Calculated properties

[r2SCAN+rVV10] Bi on 1L 1T-ZrS2 (one adsorbed atom): distance to the closest S atom at the energetically most favorable site = 2.53 angstrom, elevation above the unadsorbed surface's outermost atom at the energetically lowest site = 2.00 angstrom, Bader charge q in the most favorable site = 0.44 e, size of the adatom's Hirshfeld spin moment at its lowest-energy binding site = 0.85 Bohr magnetons
[r2SCAN+rVV10] a single Mo adatom on monolayer WS2 under 1.5% of biaxial tension (remark: the adatom is metastable, as it's lower once it enters or rearranges the surface; functionals disagree on its spin): distance to the closest S atom at the energetically most favorable site = 2.64 angstrom, elevation above the unadsorbed surface's outermost atom at the energetically lowest site = 1.88 angstrom, Bader charge q in the most favorable site = 0.50 e, size of the adatom's Hirshfeld spin moment at its lowest-energy binding site = 4.77 Bohr magnetons